Simulation summary

At the r²SCAN level, Ca3Ga2Sn3O12 [I4_1/acd, #142] shows a compression modulus of 127 GPa.

According to r²SCAN+U+rVV10, hexagonal GST124 has a compression modulus of 34 GPa.

According to r²SCAN, Zr2Zn3Al [R-3m] has a compression modulus of 116 GPa.

At the r²SCAN+rVV10 level, Zn3Al2Se6 [C2, #5] shows a compression modulus of 52 GPa.

At the GGA-PBEsol level, ScHf [P-6m2, #187] shows a compression modulus of 84 GPa.

At the r²SCAN+rVV10 level, K2PdTe2 [Immm, #71] shows a compression modulus of 27 GPa.

At the r²SCAN level, Ni2ZrGe [P6_3/mmc, #194] shows a compression modulus of 176 GPa.

At the r²SCAN level, Hf36CuSn18P17 [P-3m1, #164] shows a compression modulus of 120 GPa.

According to r²SCAN+rVV10, LiAuI4 [P2_1/c, #14] has a compression modulus of 17 GPa.

According to r²SCAN, Nb6Ni16Si7 [Fm-3m, #225] has a compression modulus of 237 GPa.

According to r²SCAN, DyCu3S3 [R-3, #148] has a compression modulus of 85 GPa.

At the r²SCAN+rVV10 level, NdMnSi2 [Cmcm, #63] shows a compression modulus of 88 GPa.